DFT results

HSE predicts that rhombohedral Sc₄Pd₂Ag [R3̄m, #166] (remark: doubtful: it includes the strain energy of another functional's geometry) has a formation energy of -0.63 eV/atom.
GGA-PBEsol gives a (100)-oriented tetragonal SrVCoP₂ surface [I4̄m2, #119] (3.8 Å film) a work function of 4.18 eV.
HSE predicts that a (100)-oriented tetragonal Au₆CuIn₂ surface [P4₂/mnm, #136] (8.8 Å film) has a computed band gap of 0.00 eV.
GGA-PBEsol predicts that CaMg5AlGa [C2/c] has a density of states within about 0.4 eV of the Fermi level of 0.388 states/eV per atom.